compound & case & functional & remark & G(products) − G(reactants) at 25 °C [kJ/mol] \\
\hline
the aqueous reaction CH3C(O)OOH + SiH2F(SiH3) → CH3COOH + SiHF(OH)(SiH3) & undissociated molecules at 1 mol/L in pure water, no explicit solvent & PBE0-D3(BJ)/SMD//B3LYP-D4 & checked against only a few measurements & -433.0 \\